First-principles data

When a matlockite-type praseodymium oxychloride(100) slab (thickness t = 4.0 Å) is calculated with DFT-PBE, the mean NN distance is 2.465 Å, the film thickness measured between the outermost atomic centers is 3.105 Å and the minimum distance between any two atoms is 2.224 Å. When IrO2 (iridium oxide) (space group P42/mnm, tetragonal) is calculated with DFT-PBE (remark: doubtful), the mean NN distance is 1.981 Å and the a is 4.540 Å. When it is measured, a = 4.5, c = 3.15 Å (C4 (rutile) type). When a Hf2N2S(11-20) slab (space group P63/mmc, hexagonal) (thickness t = 3.6 Å) is calculated with DFT-PBEsol, the mean NN distance is 2.114 Å, the film thickness measured between the outermost atomic centers is 2.472 Å and the minimum distance between any two atoms is 2.003 Å. When an ultrathin sheet of ordered GeS0.5Se0.5 (space group Pm, monoclinic) (1L nanosheet) is calculated with rev-vdW-DF2, the mean NN distance is 2.468 Å, the vertical distance between the top and bottom atoms is 2.502 Å, the a is 3.836 Å and the b-axis length is 4.266 Å. We ran DFT-r2SCAN on the (100) surface of LaScAl2O6 (space group Imm2) (10.7 Å film) (remark: doubtful: the cells may differ in a second way, such as a distortion that only some of them made, so their differences needn't come from the stated change) and found that its mean NN distance is 1.950 Å, its film thickness measured between the outermost atomic centers is 9.635 Å and its minimum distance between any two atoms is 1.785 Å. When an ultrathin sheet of 2H-lead iodide (3-layer) is calculated with PBE+D3(BJ), the mean NN distance is 3.240 Å, the vertical distance between the top and bottom atoms is 17.78 Å and the average interlayer spacing is 6.992 Å. We ran DFT-PBE on a sheet of Ga3SeS2 and found that its mean NN distance is 2.381 Å, its vertical distance between the top and bottom atoms is 5.036 Å, its a is 3.710 Å, its b-axis length is 22.00 Å, its Se–neighbour distance averaged over the 3 closest atoms is 2.498 Å and its S–neighbour distance averaged over the 3 closest atoms is 2.373 Å. We ran DFT-PBEsol on a MoSi2-type Ni2Ta(001) slab (thickness t = 3.9 Å) and found that its mean NN distance is 2.583 Å, its film thickness measured between the outermost atomic centers is 2.653 Å and its minimum distance between any two atoms is 2.583 Å.